Computed values

Q: What does r²SCAN+SOC give for Sn2ZnY in P4/nmm, No. 129 ((001) plane strained biaxially by -0.5%)?
A: The volume is 23.1 Å³/atom.